| compound | space group | system | theory | surface energy σ [J m⁻²] |
|---|---|---|---|---|
| Bi5Cu4S10 | C2/m | (001) surface, ending in S over Cu | r2SCAN meta-GGA | 0.37 |
| Ba₄HfRu₃O₁₂ | R3̄m | (011̄2)-oriented surface, outermost layer BaO, subsurface BaO₂ | r2SCAN meta-GGA | 1.02 |
| MnGe(BO3)2 | R-3 | (10-14) surface, ending in O over O and B | r²SCAN+U | 0.88 |
| beta-TeO₃ | - | (011̄2)-oriented surface, outermost layer a half-occupied layer of O, subsurface O and Te | r2SCAN meta-GGA | 1.52 |
| α-BaZr(PO4)2 | C2/m | (101) surface, ending in O over O and 2 O | r2SCAN meta-GGA | 0.66 |
| NiIr | I41/amd | (001) surface, ending in NiIr over NiIr | r2SCAN meta-GGA | 3.18 |
| GeSbTe₃ | R3̄ | (101̄7)-oriented surface, outermost layer a half-occupied layer of Te, subsurface Te (out of SbTe), Ge, Sb (out of SbTe), Te, a half-occupied layer of Te and Te | r²SCAN+rVV10 | 0.28 |
| Sc₂CrB₆ | Pbam | (100)-oriented surface, outermost layer B, subsurface a half-occupied layer of B and Sc | r2SCAN meta-GGA | 3.36 |
| CdI2-type MgI2 | P-3m1 | (10-11) surface, ending in I over Mg | r²SCAN+rVV10 | 0.28 |
| La₂NiAgZn | P2₁/m | (001)-oriented surface, outermost layer LaAg, subsurface Zn | r2SCAN meta-GGA | 0.74 |
| GdB₁₂ | Fm3̄m | (110)-oriented surface, outermost layer a half-occupied layer of GdB₂, subsurface 5 B | r2SCAN meta-GGA | 2.92 |
| cubic BaCl₂ | - | (110)-oriented surface, outermost layer a half-occupied layer of BaCl₂, subsurface BaCl₂ | r²SCAN+rVV10 | 0.37 |
| Dy₂Pd₂In | P4/mbm | (110)-oriented surface, outermost layer a half-occupied layer of In, subsurface Dy | r2SCAN meta-GGA | 1.39 |
| YAl | Cmcm | (110)-oriented surface, outermost layer Y, subsurface Al | r2SCAN meta-GGA | 1.44 |
| Ca₅Ga₂N₄ | Cmce | (100)-oriented surface, outermost layer Ca₅Ga₂N₄, subsurface Ca₅Ga₂N₄ | r2SCAN meta-GGA | 0.65 |
| SrSnSi₃O₉ | P6̄c2 | (0001)-oriented surface, outermost layer a half-occupied layer of SrSn, subsurface 3 O | r2SCAN meta-GGA | 1.71 |
| YCuS2 | P212121 | (001) surface, ending in S over YCu | r2SCAN meta-GGA | 0.60 |
| LiMg2Tl | Fm-3m | (111) surface, ending in half a plane of Li over Mg | r2SCAN meta-GGA | 0.58 |
| Ru2Zn3Sn2 | Pnma | (101) surface, ending in Zn over Ru | r2SCAN meta-GGA | 1.52 |
| Rb3SmP2S8 | P21 | (001) surface, ending in Rb over S | r²SCAN+rVV10 | 0.23 |
| YTiGe | P4/nmm | (100)-oriented surface, outermost layer YTiGe, subsurface YTiGe | r2SCAN meta-GGA | 1.63 |
| SrCaSe₂ | R3̄m | (101̄4)-oriented surface, outermost layer SrCaSe₂, subsurface SrCaSe₂ | r²SCAN+rVV10 | 0.53 |
| B20 NiSi | - | (100)-oriented surface, outermost layer NiSi, subsurface NiSi | r2SCAN meta-GGA | 0.86 |
| Cr3Si-type Nb₃Sb | - | (211)-oriented surface, outermost layer Nb, subsurface NbSb | r2SCAN meta-GGA | 2.06 |